Relaxed structures from a DFT study of N on Si's site at the Si core of the Frank partial of vacancy type in SiC (P63mc)

They can include metastable forms and reference structures, such as a clean host or a free molecule. Learned potentials proposed many of the starting structures, and made any amorphous part.

The defect in the perfect supercell (C384NSi383, charge -1), relaxed in r2SCAN:
768
Lattice="15.992 -20.1532 0 15.992 20.1532 0 0 0 12.3107" pbc="T T T"
C 17.739 -15.797 0.002
Si 15.984 -15.14 0.015
C 10.661 -13.229 0.005
C 15.989 -13.243 0.007
C 21.321 -13.233 0
Si 14.216 -12.607 0.007
Si 19.542 -12.61 0.002
C 8.884 -10.702 0
C 14.215 -10.709 0.003
C 19.545 -10.711 0.002
Si 10.662 -10.081 0.001
Si 15.992 -10.086 0.003
Si 21.322 -10.084 0.001
C 10.662 -8.191 -0.001
C 15.993 -8.195 0.002
C 21.323 -8.193 0.001
Si 12.438 -7.561 0
Si 17.77 -7.564 0.002
Si 23.101 -7.559 0.001
C 12.439 -5.666 -0.001
C 17.77 -5.667 0.001
C 23.102 -5.664 0.002
Si 15.993 -5.043 0.001
Si 21.325 -5.042 0.002
Si 26.66 -5.033 0.001
C 15.994 -3.153 0
C 21.325 -3.152 0.003
C 26.661 -3.146 0.005
Si 19.549 -2.522 0.002
Si 24.886 -2.518 0.004
C 19.548 -0.626 0.001
C 24.888 -0.623 0.006
Si 15.993 -0.003 -0.001
Si 21.327 -0.002 0.003
Si 26.672 0.002 0.014
C 15.992 1.886 0
C 21.323 1.887 0.004
C 26.654 1.889 0.011
Si 17.769 2.518 0.001
Si 23.102 2.518 0.006
Si 28.433 2.515 0.017
C 17.769 4.413 0.001
C 23.099 4.413 0.005
C 28.427 4.41 0.011
Si 15.992 5.038 -0.001
Si 21.323 5.037 0.003
Si 26.654 5.034 0.008
C 21.322 6.926 0.001
Si 8.884 7.556 -0.001
Si 19.545 7.559 -0.001
Si 24.877 7.556 0.003
C 8.886 9.452 0
Si 10.663 10.079 -0.001
Si 21.322 10.078 -0.001
C 10.664 11.968 0
Si 14.287 17.695 0.002
C 15.935 -18.446 0.094
C 30.364 -0.509 0.096
N 31.661 0.235 0.549
C 0.725 -0.509 1.44
Si 18.643 -15.144 1.534
C 13.323 -13.229 1.546
C 18.652 -13.246 1.536
Si 11.549 -12.598 1.544
Si 16.878 -12.608 1.543
C 11.549 -10.703 1.541
C 16.88 -10.709 1.542
C 22.212 -10.705 1.539
Si 7.995 -10.077 1.538
Si 13.327 -10.082 1.541
Si 18.657 -10.086 1.54
C 7.996 -8.188 1.536
C 13.327 -8.192 1.539
C 18.658 -8.194 1.54
C 23.99 -8.189 1.539
Si 9.772 -7.558 1.537
Si 15.104 -7.563 1.54
Si 20.435 -7.562 1.54
Si 25.767 -7.555 1.538
C 9.772 -5.664 1.536
C 15.105 -5.667 1.539
C 20.436 -5.666 1.541
C 25.768 -5.661 1.539
Si 7.993 -5.038 1.533
Si 13.327 -5.042 1.538
Si 18.659 -5.043 1.54
Si 23.992 -5.039 1.54
C 7.994 -3.15 1.531
C 13.328 -3.153 1.537
C 18.66 -3.153 1.54
C 23.992 -3.15 1.542
C 2.64 -3.117 1.518
C 29.337 -3.12 1.526
Si 6.212 -2.518 1.525
Si 11.55 -2.521 1.534
Si 16.883 -2.522 1.539
Si 22.216 -2.521 1.542
Si 27.555 -2.508 1.541
C 6.213 -0.625 1.523
C 11.551 -0.626 1.534
C 16.883 -0.627 1.538
C 22.215 -0.626 1.542
Si 2.596 0.008 1.46
Si 7.988 -0.003 1.529
Si 13.327 -0.003 1.536
Si 18.66 -0.003 1.54
Si 23.994 -0.001 1.544
C 2.656 1.883 1.534
C 7.994 1.886 1.532
C 13.327 1.887 1.537
C 18.658 1.886 1.54
C 23.988 1.888 1.545
Si 4.431 2.509 1.526
Si 9.769 2.517 1.534
Si 15.103 2.518 1.538
Si 20.435 2.518 1.542
Si 25.766 2.519 1.549
C 4.435 4.405 1.534
C 9.771 4.412 1.536
C 15.103 4.413 1.538
C 20.434 4.413 1.542
C 25.763 4.414 1.547
Si 7.992 5.034 1.535
Si 13.326 5.038 1.537
Si 18.657 5.038 1.54
Si 23.988 5.037 1.544
C 7.995 6.924 1.538
C 13.327 6.927 1.537
C 18.657 6.926 1.538
C 23.987 6.926 1.542
Si 6.217 7.552 1.538
Si 11.55 7.559 1.537
Si 16.88 7.559 1.537
Si 22.211 7.558 1.54
C 11.551 9.454 1.538
C 16.88 9.454 1.536
C 22.21 9.452 1.538
Si 7.996 10.075 1.539
Si 13.328 10.081 1.536
Si 18.657 10.08 1.536
C 13.329 11.969 1.536
C 18.656 11.967 1.534
Si 15.106 12.606 1.532
Si 20.429 12.605 1.533
C 15.107 14.5 1.527
C 20.425 14.502 1.53
Si 13.337 15.138 1.53
Si 18.643 15.138 1.524
Si 16.841 17.695 1.472
Si 15.083 -17.649 1.574
C 15.094 -15.744 1.555
Si 13.323 -15.12 1.551
C 27.546 -0.617 1.554
Si 29.328 0.027 1.575
C 29.296 1.905 1.568
C 3.498 -0.62 3.028
Si 5.298 -0.004 3.047
C 15.993 17.032 3.047
C 15.979 -18.248 3.106
Si 17.756 -17.64 3.078
C 17.763 -15.745 3.081
Si 15.986 -15.122 3.087
C 10.658 -13.225 3.083
C 15.99 -13.23 3.085
C 21.32 -13.232 3.076
Si 14.214 -12.6 3.084
Si 19.541 -12.608 3.076
C 8.883 -10.701 3.078
C 14.215 -10.704 3.081
C 19.545 -10.71 3.078
Si 10.661 -10.078 3.079
Si 15.992 -10.084 3.081
Si 21.322 -10.083 3.078
C 10.661 -8.19 3.077
C 15.993 -8.193 3.079
C 21.323 -8.193 3.079
Si 7.105 -7.554 3.074
Si 12.438 -7.56 3.078
Si 17.77 -7.563 3.079
Si 23.101 -7.559 3.078
C 7.104 -5.66 3.071
C 12.439 -5.665 3.077
C 17.771 -5.667 3.079
C 23.102 -5.664 3.079
Si 5.323 -5.032 3.068
Si 10.66 -5.04 3.075
Si 15.994 -5.043 3.078
Si 21.326 -5.041 3.079
Si 26.659 -5.033 3.077
C 10.661 -3.152 3.073
C 15.994 -3.153 3.078
C 21.326 -3.152 3.08
C 5.319 -3.144 3.063
C 26.659 -3.146 3.079
Si 3.532 -2.51 3.055
Si 8.881 -2.52 3.069
Si 14.216 -2.522 3.076
Si 19.549 -2.522 3.079
Si 24.883 -2.518 3.081
C 8.883 -0.626 3.067
C 14.217 -0.626 3.075
C 19.548 -0.627 3.079
C 24.876 -0.624 3.085
C 30.188 -0.613 3.108
Si 10.659 -0.003 3.071
Si 15.994 -0.003 3.077
Si 21.326 -0.002 3.081
Si 26.654 0.001 3.09
Si 31.951 0.026 3.076
C 5.321 1.885 3.067
C 10.661 1.886 3.073
C 15.993 1.886 3.077
C 21.323 1.887 3.082
C 26.645 1.89 3.092
Si 7.099 2.513 3.07
Si 12.437 2.518 3.075
Si 17.77 2.518 3.079
Si 23.101 2.518 3.084
Si 28.419 2.527 3.099
C 7.103 4.41 3.074
C 12.438 4.413 3.076
C 17.769 4.413 3.078
C 23.099 4.413 3.083
C 28.422 4.42 3.093
Si 5.324 5.03 3.073
Si 10.659 5.037 3.075
Si 15.992 5.038 3.077
Si 21.323 5.037 3.081
Si 26.65 5.039 3.087
C 10.661 6.926 3.076
C 15.992 6.927 3.076
C 21.322 6.926 3.079
Si 8.883 7.556 3.076
Si 14.215 7.56 3.076
Si 19.545 7.559 3.077
Si 24.875 7.558 3.081
C 8.885 9.452 3.077
C 14.216 9.455 3.075
C 19.545 9.453 3.075
Si 10.663 10.079 3.077
Si 15.992 10.081 3.074
Si 21.321 10.079 3.075
C 10.664 11.968 3.077
C 15.992 11.969 3.071
C 21.321 11.968 3.072
Si 12.442 12.605 3.073
Si 17.768 12.606 3.07
C 12.444 14.501 3.07
C 17.767 14.5 3.067
Si 15.993 15.138 3.06
Si 14.213 17.651 3.081
Si 15.096 -17.627 4.636
C 15.096 -15.733 4.63
Si 13.323 -15.114 4.629
Si 18.653 -15.123 4.618
C 13.324 -13.225 4.624
C 18.655 -13.232 4.619
Si 11.548 -12.596 4.622
Si 16.879 -12.602 4.622
C 11.549 -10.701 4.619
C 16.88 -10.706 4.62
C 22.211 -10.704 4.617
Si 7.995 -10.076 4.616
Si 13.327 -10.081 4.619
Si 18.657 -10.085 4.618
C 7.995 -8.188 4.613
C 13.327 -8.191 4.617
C 18.659 -8.194 4.618
C 23.99 -8.189 4.617
Si 9.772 -7.558 4.615
Si 15.105 -7.562 4.618
Si 20.436 -7.561 4.618
Si 25.768 -7.555 4.616
C 9.772 -5.663 4.613
C 15.105 -5.667 4.617
C 20.437 -5.666 4.619
C 25.768 -5.661 4.617
Si 7.992 -5.037 4.61
Si 13.328 -5.042 4.615
Si 18.66 -5.043 4.618
Si 23.992 -5.039 4.619
C 13.328 -3.153 4.614
C 18.66 -3.153 4.618
C 23.992 -3.15 4.62
C 2.661 -3.146 4.602
C 7.992 -3.15 4.607
C 29.318 -3.147 4.617
Si 6.209 -2.518 4.602
Si 11.55 -2.521 4.611
Si 16.883 -2.522 4.617
Si 22.215 -2.521 4.62
Si 27.545 -2.516 4.622
C 0.879 -0.618 4.59
C 6.204 -0.624 4.59
C 11.552 -0.626 4.609
C 16.883 -0.627 4.616
C 22.212 -0.626 4.622
C 27.534 -0.622 4.631
Si 2.65 -0.002 4.594
Si 7.986 -0.003 4.601
Si 13.328 -0.003 4.613
Si 18.66 -0.003 4.619
Si 23.99 -0.002 4.625
Si 29.311 0.004 4.636
C 2.661 1.887 4.611
C 7.992 1.886 4.608
C 13.327 1.887 4.614
C 18.658 1.886 4.618
C 23.985 1.887 4.625
C 29.309 1.895 4.634
Si 4.436 2.513 4.61
Si 9.769 2.516 4.611
Si 15.104 2.518 4.615
Si 20.436 2.517 4.621
Si 25.762 2.519 4.629
C 4.439 4.41 4.614
C 9.771 4.412 4.613
C 15.103 4.413 4.615
C 20.434 4.413 4.62
C 25.761 4.414 4.627
Si 7.992 5.034 4.613
Si 13.326 5.038 4.614
Si 18.657 5.038 4.617
Si 23.987 5.037 4.623
C 7.995 6.924 4.614
C 13.326 6.927 4.614
C 18.657 6.926 4.616
C 23.986 6.926 4.62
Si 6.216 7.552 4.616
Si 11.549 7.559 4.615
Si 16.88 7.559 4.614
Si 22.21 7.558 4.617
C 11.55 9.454 4.615
C 16.88 9.453 4.613
C 22.21 9.453 4.614
Si 7.996 10.075 4.616
Si 13.327 10.081 4.614
Si 18.657 10.08 4.613
C 13.328 11.97 4.613
C 18.656 11.968 4.61
Si 15.106 12.605 4.609
Si 20.433 12.601 4.611
C 15.106 14.5 4.603
C 20.432 14.493 4.609
Si 13.33 15.122 4.613
Si 18.654 15.122 4.607
Si 16.875 17.645 4.597
C 7.107 -5.663 6.15
Si 5.328 -5.036 6.148
C 5.33 -3.15 6.143
C 10.662 -3.152 6.149
Si 3.549 -2.516 6.142
Si 8.883 -2.52 6.146
C 3.555 -0.625 6.126
C 8.886 -0.625 6.139
Si 0.001 -0.001 6.135
Si 5.327 -0.004 6.138
Si 10.661 -0.002 6.146
C 5.33 1.886 6.146
C 10.662 1.887 6.15
Si 7.104 2.515 6.149
C 15.992 11.966 6.148
Si 17.769 12.601 6.149
C 17.769 14.492 6.146
Si 15.993 15.122 6.145
C 15.993 17.005 6.138
C 15.987 -18.263 6.16
Si 17.765 -17.642 6.155
C 17.766 -15.743 6.157
Si 15.989 -15.122 6.167
C 10.66 -13.227 6.161
C 15.991 -13.231 6.163
C 21.321 -13.231 6.155
Si 14.215 -12.6 6.162
Si 19.543 -12.603 6.158
C 8.884 -10.702 6.155
C 14.215 -10.704 6.159
C 19.546 -10.706 6.158
Si 10.661 -10.079 6.157
Si 15.992 -10.084 6.16
Si 21.322 -10.082 6.156
C 10.662 -8.19 6.154
C 15.993 -8.194 6.158
C 21.324 -8.192 6.157
Si 7.106 -7.556 6.152
Si 12.439 -7.561 6.156
Si 17.77 -7.563 6.157
Si 23.102 -7.559 6.157
C 12.439 -5.665 6.154
C 17.771 -5.667 6.157
C 23.103 -5.663 6.158
Si 10.661 -5.04 6.152
Si 15.994 -5.043 6.156
Si 21.326 -5.041 6.158
Si 26.658 -5.036 6.157
C 15.994 -3.153 6.155
C 21.327 -3.152 6.16
C 26.656 -3.148 6.161
Si 14.216 -2.522 6.153
Si 19.549 -2.522 6.158
Si 24.882 -2.519 6.161
C 14.217 -0.626 6.152
C 19.549 -0.627 6.159
C 24.877 -0.625 6.165
C 30.205 -0.622 6.16
Si 15.993 -0.003 6.155
Si 21.328 -0.003 6.162
Si 26.655 -0.001 6.171
C 15.993 1.886 6.155
C 21.323 1.886 6.161
C 26.651 1.889 6.168
Si 12.437 2.518 6.152
Si 17.77 2.518 6.157
Si 23.101 2.517 6.164
Si 28.429 2.519 6.172
C 7.107 4.412 6.152
C 12.438 4.413 6.153
C 17.769 4.413 6.156
C 23.099 4.413 6.162
C 28.427 4.415 6.168
Si 5.327 5.032 6.154
Si 10.659 5.037 6.152
Si 15.992 5.038 6.154
Si 21.323 5.037 6.159
Si 26.653 5.036 6.165
C 10.661 6.926 6.153
C 15.992 6.927 6.154
C 21.322 6.926 6.156
Si 8.883 7.556 6.154
Si 14.214 7.56 6.153
Si 19.545 7.559 6.154
Si 24.876 7.557 6.158
C 8.885 9.451 6.155
C 14.215 9.454 6.153
C 19.545 9.453 6.152
Si 10.662 10.078 6.154
Si 15.992 10.08 6.151
Si 21.322 10.078 6.153
C 10.662 11.966 6.155
C 21.322 11.965 6.15
Si 12.441 12.6 6.153
C 12.441 14.493 6.153
Si 14.219 17.638 6.154
C 0.889 -0.623 7.637
Si 15.109 -17.648 7.709
C 15.102 -15.748 7.706
Si 13.329 -15.122 7.705
Si 18.654 -15.127 7.697
C 13.326 -13.231 7.701
C 18.656 -13.235 7.698
Si 11.551 -12.6 7.699
Si 16.878 -12.609 7.704
C 11.55 -10.704 7.696
C 16.88 -10.71 7.7
C 22.211 -10.704 7.695
Si 7.996 -10.078 7.694
Si 13.327 -10.083 7.698
Si 18.657 -10.086 7.698
C 7.996 -8.19 7.691
C 13.327 -8.193 7.695
C 18.658 -8.195 7.696
C 23.99 -8.189 7.695
Si 9.773 -7.559 7.693
Si 15.104 -7.563 7.696
Si 20.435 -7.562 7.696
Si 25.768 -7.555 7.695
C 9.774 -5.665 7.691
C 15.105 -5.667 7.695
C 20.436 -5.666 7.696
C 25.77 -5.66 7.698
Si 7.996 -5.04 7.689
Si 13.327 -5.042 7.693
Si 18.66 -5.043 7.696
Si 23.993 -5.038 7.698
C 8 -3.152 7.685
C 13.328 -3.153 7.692
C 18.66 -3.153 7.696
C 2.667 -3.149 7.681
C 23.994 -3.15 7.702
C 29.323 -3.147 7.694
Si 6.221 -2.519 7.682
Si 11.549 -2.521 7.689
Si 16.882 -2.522 7.694
Si 22.217 -2.521 7.7
Si 27.551 -2.516 7.7
C 6.236 -0.626 7.669
C 11.55 -0.626 7.687
C 16.882 -0.627 7.694
C 22.218 -0.626 7.702
C 27.549 -0.623 7.706
Si 2.667 -0.014 7.678
Si 8.001 -0.003 7.679
Si 13.326 -0.003 7.69
Si 18.66 -0.003 7.696
Si 24 -0.002 7.707
Si 29.334 -0.003 7.708
C 2.667 1.881 7.687
C 7.999 1.887 7.687
C 13.327 1.887 7.691
C 18.658 1.886 7.696
C 23.99 1.887 7.704
C 29.319 1.886 7.705
Si 4.439 2.511 7.689
Si 9.772 2.518 7.689
Si 15.103 2.518 7.693
Si 20.435 2.518 7.699
Si 25.769 2.516 7.708
C 4.441 4.409 7.692
C 9.773 4.413 7.691
C 15.103 4.413 7.693
C 20.434 4.413 7.697
C 25.765 4.412 7.705
Si 7.994 5.035 7.692
Si 13.326 5.038 7.692
Si 18.657 5.038 7.695
Si 23.989 5.036 7.701
C 7.995 6.925 7.693
C 13.326 6.927 7.692
C 18.657 6.926 7.693
C 23.988 6.925 7.698
Si 6.217 7.552 7.695
Si 11.549 7.558 7.692
Si 16.88 7.559 7.692
Si 22.211 7.557 7.695
C 11.55 9.453 7.693
C 16.88 9.453 7.691
C 22.211 9.451 7.692
Si 7.996 10.075 7.694
Si 13.326 10.08 7.693
Si 18.657 10.078 7.691
C 13.326 11.967 7.693
C 18.658 11.964 7.688
Si 15.105 12.599 7.687
Si 20.434 12.598 7.689
C 15.105 14.486 7.682
C 20.435 14.49 7.686
Si 13.333 15.121 7.692
Si 18.656 15.12 7.687
Si 16.88 17.644 7.683
C 15.997 -18.286 9.232
Si 17.767 -17.658 9.233
C 17.769 -15.756 9.231
C 10.662 -13.231 9.238
C 15.989 -13.247 9.244
C 21.321 -13.233 9.234
Si 14.217 -12.608 9.241
Si 19.542 -12.61 9.239
C 8.885 -10.703 9.233
C 14.216 -10.709 9.237
C 19.545 -10.711 9.237
Si 10.662 -10.081 9.235
Si 15.992 -10.086 9.238
Si 21.322 -10.084 9.235
C 10.662 -8.192 9.233
C 15.993 -8.195 9.235
C 21.323 -8.193 9.235
Si 7.107 -7.558 9.229
Si 12.439 -7.561 9.234
Si 17.77 -7.564 9.235
Si 23.101 -7.559 9.234
C 7.11 -5.665 9.227
C 12.439 -5.666 9.232
C 17.77 -5.667 9.234
C 23.102 -5.664 9.236
Si 5.332 -5.037 9.225
Si 10.662 -5.041 9.23
Si 15.993 -5.043 9.234
Si 21.326 -5.042 9.236
Si 26.662 -5.032 9.238
C 5.337 -3.153 9.219
C 10.663 -3.153 9.228
C 15.993 -3.153 9.233
C 21.326 -3.153 9.237
C 26.665 -3.144 9.244
Si 3.555 -2.511 9.222
Si 8.884 -2.521 9.225
Si 14.216 -2.522 9.231
Si 19.549 -2.522 9.235
Si 24.889 -2.518 9.242
C 3.601 -0.624 9.193
C 8.888 -0.626 9.223
C 14.216 -0.626 9.23
C 19.549 -0.627 9.235
C 24.898 -0.624 9.249
C 30.229 -0.623 9.23
Si 0.05 -0.036 9.237
Si 5.345 -0.004 9.208
Si 10.661 -0.002 9.227
Si 15.993 -0.003 9.232
Si 21.327 -0.002 9.238
C 5.337 1.887 9.224
C 10.662 1.887 9.229
C 15.992 1.886 9.232
C 21.323 1.887 9.238
C 26.66 1.886 9.247
Si 7.106 2.517 9.227
Si 12.438 2.518 9.23
Si 17.769 2.518 9.234
Si 23.102 2.518 9.241
Si 28.441 2.512 9.245
C 7.107 4.412 9.23
C 12.438 4.413 9.231
C 17.768 4.413 9.234
C 23.099 4.413 9.239
C 28.433 4.408 9.245
Si 5.325 5.029 9.233
Si 10.66 5.037 9.231
Si 15.992 5.038 9.232
Si 21.323 5.037 9.236
Si 26.658 5.033 9.242
C 10.661 6.926 9.231
C 15.992 6.926 9.231
C 21.322 6.926 9.234
Si 8.884 7.556 9.232
Si 14.214 7.559 9.231
Si 19.545 7.558 9.232
Si 24.878 7.555 9.236
C 8.886 9.452 9.233
C 14.215 9.453 9.231
C 19.545 9.452 9.23
Si 10.663 10.079 9.232
Si 15.992 10.079 9.23
Si 21.322 10.076 9.23
C 10.665 11.968 9.233
C 15.992 11.965 9.227
C 21.324 11.962 9.228
Si 12.443 12.605 9.234
Si 17.77 12.6 9.227
C 12.446 14.502 9.237
C 17.771 14.488 9.223
Si 15.993 15.119 9.22
C 15.99 16.986 9.21
Si 14.234 17.642 9.231
Si 15.993 -15.147 9.251
Si 26.688 -0.002 9.258
C 0.995 -0.699 10.588
Si 2.639 -0.037 10.723
Si 16.906 17.681 10.723
Si 15.124 -17.726 10.8
C 15.114 -15.796 10.801
Si 13.337 -15.142 10.786
Si 18.644 -15.148 10.777
C 13.332 -13.244 10.779
C 18.652 -13.248 10.779
Si 11.554 -12.606 10.777
Si 16.878 -12.612 10.78
C 11.552 -10.708 10.774
C 16.88 -10.712 10.776
C 22.212 -10.705 10.773
Si 7.996 -10.078 10.772
Si 13.328 -10.084 10.775
Si 18.656 -10.087 10.775
C 7.996 -8.19 10.77
C 13.328 -8.194 10.773
C 18.658 -8.195 10.774
C 23.99 -8.189 10.773
Si 9.773 -7.559 10.771
Si 15.104 -7.563 10.773
Si 20.435 -7.562 10.773
Si 25.768 -7.554 10.772
C 9.774 -5.665 10.769
C 15.105 -5.667 10.772
C 20.436 -5.667 10.774
C 25.769 -5.66 10.774
Si 7.995 -5.039 10.766
Si 13.327 -5.042 10.771
Si 18.659 -5.043 10.773
Si 23.993 -5.039 10.774
C 2.682 -3.169 10.758
C 7.998 -3.152 10.764
C 13.328 -3.153 10.77
C 18.659 -3.153 10.773
C 23.993 -3.151 10.777
C 29.342 -3.118 10.787
Si 6.217 -2.519 10.759
Si 11.55 -2.521 10.768
Si 16.882 -2.522 10.772
Si 22.217 -2.521 10.775
Si 27.566 -2.51 10.785
C 6.225 -0.626 10.757
C 11.551 -0.626 10.767
C 16.882 -0.627 10.771
C 22.217 -0.626 10.776
C 27.603 -0.62 10.81
Si 7.995 -0.003 10.763
Si 13.326 -0.003 10.769
Si 18.659 -0.003 10.773
Si 23.998 -0.001 10.78
Si 29.415 0.009 10.8
C 2.667 1.866 10.761
C 7.997 1.886 10.766
C 13.327 1.887 10.77
C 18.658 1.886 10.773
C 23.99 1.888 10.779
C 29.322 1.885 10.785
Si 4.432 2.503 10.765
Si 9.771 2.517 10.768
Si 15.103 2.518 10.771
Si 20.435 2.518 10.775
Si 25.77 2.517 10.782
C 4.437 4.403 10.771
C 9.773 4.413 10.769
C 15.103 4.413 10.771
C 20.434 4.413 10.775
C 25.765 4.412 10.78
Si 7.994 5.035 10.769
Si 13.326 5.038 10.77
Si 18.657 5.038 10.773
Si 23.989 5.036 10.777
C 7.996 6.925 10.771
C 13.326 6.926 10.77
C 18.657 6.926 10.771
C 23.988 6.925 10.775
Si 6.217 7.552 10.772
Si 11.549 7.558 10.77
Si 16.88 7.559 10.77
Si 22.211 7.557 10.773
C 11.55 9.453 10.771
C 16.88 9.453 10.769
C 22.211 9.452 10.771
Si 7.997 10.075 10.772
Si 13.327 10.08 10.77
Si 18.657 10.079 10.769
C 13.328 11.967 10.77
C 18.658 11.964 10.767
Si 15.106 12.602 10.767
Si 20.436 12.596 10.766
C 15.108 14.492 10.763
C 20.44 14.484 10.762
Si 13.342 15.137 10.778
Si 18.663 15.118 10.761
Si 17.735 -17.728 12.302
Si 7.106 -7.556 12.308
C 7.107 -5.663 12.306
Si 5.327 -5.034 12.3
Si 10.661 -5.041 12.308
C 10.662 -3.152 12.306
C 5.33 -3.149 12.299
Si 3.546 -2.512 12.286
Si 8.883 -2.52 12.303
Si 14.216 -2.522 12.309
C 3.552 -0.624 12.278
C 8.885 -0.626 12.303
C 14.216 -0.626 12.308
Si 5.319 -0.006 12.291
Si 10.66 -0.003 12.306
C 5.329 1.883 12.302
C 10.661 1.887 12.307
Si 7.102 2.514 12.304
Si 12.437 2.518 12.308
C 7.105 4.411 12.307
C 12.438 4.413 12.309
Si 5.324 5.028 12.307
Si 10.66 5.037 12.308
C 10.661 6.926 12.309
C 15.992 6.926 12.309
Si 14.215 7.559 12.309
C 14.215 9.454 12.309
C 19.545 9.453 12.308
Si 15.992 10.081 12.307
C 15.993 11.967 12.306
C 21.322 11.966 12.308
Si 12.443 12.605 12.308
Si 17.769 12.602 12.304
C 12.444 14.5 12.309
C 17.77 14.492 12.3
Si 15.998 15.129 12.295
C 16.011 17.005 12.271
